| crystal | system | functional | remark | result |
|---|---|---|---|---|
| hydroxylated alpha-phase Al2O3 (0001) with 15.3 × 10¹⁴ bridging OH groups per cm² | F atom (bonded to W; accepting an H bond from O; one of 4 alike) of intact adsorbed WOF4, adsorbed at an areal density of 0.73/nm² | r2SCAN+rVV10 | - | bonded F–W distance 1.86 Å; H···A distance as acceptor A in O–H···A 1.91 Å; perpendicular height above the outermost heavy atom of the adsorbate-free substrate 2.4 Å |
| bare W(110) slab | F atom (bonded to W of the surface) of reacted hexafluorobutadiene (split into 3 × F (on W) and C4F3 (on W)), adsorbed at an areal density of 0.88/nm² | r2SCAN+rVV10 | other products may be lower | d(F–W_surf) 1.87 Å; perpendicular height above the outermost heavy atom of the adsorbate-free substrate 2.1 Å |
| bare (100) face of TiN | F atom (bonded to W; one of 2 alike) of intact adsorbed WF6, adsorbed at an areal density of 0.86/nm² | r2SCAN+rVV10 | - | bonded F–W distance 1.89 Å; perpendicular height above the outermost heavy atom of the adsorbate-free substrate 3.9 Å |
| OH-terminated α-cristobalite SiO2(101) bearing 4.9 single Si–OH groups per square nanometer | F atom (in F4H2NW; bonded to W; accepting 2 H bonds from O; one of 4 alike) of the adsorbed product of the step O-WF5* + NH3 → O-WF4(NH2)* + HF (earlier: WF6 binds at O-H and loses F as HF), adsorbed at an areal density of 0.61/nm² | r2SCAN+rVV10 | the product may have lower forms | bonded F–W distance 1.93 Å; shortest H···acceptor distance among hydrogen bonds accepted from O 1.85 Å; perpendicular height above the outermost heavy atom of the adsorbate-free substrate 1.1 Å |